orthorhombic SnBi2S4 in Pnma was studied in SCAN, where its E_form equals -0.34 eV atom⁻¹. monoclinic In2Cu2Se3S in C2 was studied in r2SCAN meta-GGA, where its E_form equals -0.58 eV atom⁻¹. Within r2SCAN meta-GGA, monoclinic CrGa5Mn4Li5Te15 in Cm is found to have an E_form of -0.64 eV atom⁻¹. Zn4Sb2Te3 in P-4m2 was studied in r2SCAN+rVV10, where its E_form equals -0.33 eV atom⁻¹. orthorhombic SnMgSbAs in I212121 was studied in r2SCAN meta-GGA, where its E_form equals -0.30 eV atom⁻¹. orthorhombic AlZnAuLi3As3 in C2221 was studied in r2SCAN meta-GGA, where its E_form equals -0.59 eV atom⁻¹. Within r2SCAN+D4, ZrNb2 in P-3m1 is found to have an E_form of 0.07 eV atom⁻¹. Within r2SCAN meta-GGA, Sn2OF5 in C2 is found to have an E_form of -2.33 eV atom⁻¹. Within r2SCAN meta-GGA, hexagonal ZrLiAs in P63/mmc is found to have an E_form of -0.82 eV atom⁻¹. Within r2SCAN meta-GGA, hexagonal TiMg2B6 in P6/mmm is found to have an E_form of -0.49 eV atom⁻¹. orthorhombic In2Th3Y in Fmm2 was studied in r2SCAN meta-GGA, where its E_form equals -0.29 eV atom⁻¹. Within r2SCAN meta-GGA, trigonal Mo2In3Pb3S4 in P3m1 is found to have an E_form of -0.43 eV atom⁻¹.